orthorhombic CsGeI2Br [Pmmm, orthorhombic], at 0.5 GPa / DFT (PBE) / unit cell dimension a: 4.423 Å / lattice parameter b: 5.495 Å / lattice parameter c: 8.123 Å / ρ: 4.536 g cm⁻³ / avg. NN distance rNN: 3.126 Å / shortest I nearest-neighbour distance: 3.050 Å
tetragonal RbScCuN2 [P-4m2, tetragonal] / DFT (LDA) / unit cell dimension a: 3.778 Å / lattice parameter c: 6.172 Å / ρ: 4.185 g cm⁻³ / avg. NN distance rNN: 2.237 Å